First-principles data

[PBE+D3] CdSn3O4, Ag_Sn defect (site 2 of 2) in a sheet, with 8.33% silver (remark: doubtful): work function = 4.94 eV
[PBEsol] Zr3WRu2Si3 (Amm2), (010) surface, 17.7 Å film: work function = 4.02 eV
[rev-vdW-DF2] monoclinic PdNiSi2 (001) (P21/m), thickness t = 11.7 Å: work function = 4.75 eV
[PBEsol] Sb2Te3 (Immm), (010) surface, 12.5 Å film: work function = 4.28 eV; vs measured: Sb2Te3 (R-3m): work function 4.45 eV (bulk material value)